DFT results

* ScGa₂AlN₄ in P4̄2m, +1% biaxial strain in the (001) plane, other dimensions held: GGA-PBEsol electron effective mass 0.26 m_e
* half-Heusler TiCoSb in F-43m, -1.2% biaxial strain in the (111) plane: SCAN calculated band gap 1.13 eV